Calculated properties

| Formula | Space group | System | Functional | Remark | Result | experiment |
|---|---|---|---|---|---|---|
| Ge2CO2 | I-4m2 | sheet, 2 layers | PBE0@PBE | - | IP 8.74 eV | - |
| tetragonal gallium(III) phosphate (GaPO₄) | I4̄ | (100) slab, 7.4 Å thick film | PBEsol | - | specific surface energy 0.92 J m-2 | - |
| monoclinic Cd₃ZnSSe₃ | Cm | (010) slab, 8.3 Å thick film | PBEsol | - | IP 5.88 eV | - |
| pyrite-type osmium(IV) sulfide | Pa3̄ | - | r2SCAN | doubtful | formation enthalpy -0.50 eV/atom | formation enthalpy -34.9 kcal/mol (298 K) |
| rutile HfO2 | P42/mnm | (001) surface, 9.6 Å film | LDA | - | IP 6.34 eV | - |
| rhombohedral CsLaS₂ (cesium lanthanum sulfide) | R3̄m | phosphorus-on-sulfur substitution (P(S)), 1 out of 14 | PBE | - | total spin moment ms of the cell 0.998 μB; largest atomic spin magnetic moment 0.294 μB | - |
| Cu3AgO2 | R-3m | - | WC | doubtful: it includes the strain energy of another functional's geometry | formation energy referenced to the Pn3̄m phases of Cu₂O and Ag₂O -30.71 meV per atom | - |
| monoclinic MoSSe | Cm | 2D slab, 1-layer slab | PBE+D3(BJ) | - | electron affinity (EA) 3.86 eV | - |
| Ag-Sc compound AgSc | - | slab cut parallel to the (110) plane, thickness ~7 Å, Zn replacing the outermost Sc atoms | PBEsol | - | electron work function 4.21 eV | - |
| monoclinic Sn₂Ge₂Se₂STe | Pm | - | PET-MAD-S 1.6 (machine-learned potential) | doubtful: it includes the strain energy of another functional's geometry | formation enthalpy -0.24 eV/atom | - |
| γ-trigermanium tetranitride | - | carbon-on-nitrogen substitution (C(N)), 1 out of 16 | PBEsol | - | calculated widest gap in the density of states around EF 1.359 eV; calculated energy of the lowest unoccupied state relative to the highest occupied state 0.000 eV | - |
| monoclinic HfZr₂SnS₈ (hafnium zirconium tin sulfide) | C2/m | neutral sulfur monovacancy (V(S)) (next to 1 Hf, 1 Sn and 1 Zr), 24-atom supercell, referenced to the pure elements | PBE | - | defect formation energy 1.16 eV | - |